## In2GaAlTe4 (space group I-42m), (310) surface plane
r²SCAN+rVV10 results
surface energy σ: 0.32 J/m²

## BaSr2Ca2Si2N6 (space group C2/c)
r2SCAN results
volume per atom: 16.1 Å3/atom

## NaZnGa3GeTe4 (space group P213)
HSE06 results
calculated bandgap energy: 1.38 eV

## C15 HfW2 (space group Fd-3m), (111) surface
PBEsol results
surface energy σ: 3.50 J/m²